When a Ga atom (bonded to 4 O; 3.51 Å from the defect) at an O vacancy (charge 0; the missing O was bonded to 2 In and 1 Zn; nearest metals In at 1.8 Å, In at 1.9 Å, Zn at 2.0 Å, Ga at 3.0 Å and Zn at 3.4 Å) in melt-quenched amorphous InGaZnO4 (quench rate 3 K/ps) is calculated with r2SCAN (remark: not checked against measurements; a learned potential made the glass; with the core hole its sign may differ), the initial-state Ga 1s binding energy relative to the average for gallium in the defect-free film is 0.38 eV and the ΔEB(Ga 1s, initial state) with respect to the same site in the defect-free cell is 0.38 eV. We ran B2GP-PLYP-D3(BJ)//ωB97X-D3(BJ) on the WHCl4 + Cl⁺ + 2e⁻ channel in the electron ionization of gas-phase WHCl5 (remark: not checked against measurements) and found that its thermodynamic energy threshold E_thr at 0 K is 15.21 eV.